Calculated properties

Within r²SCAN+rVV10, Rb₂NaGaP₂ in Ibam is found to have a density of 3.39 g/cm³ and a cohesive energy of 2.75 eV/atom.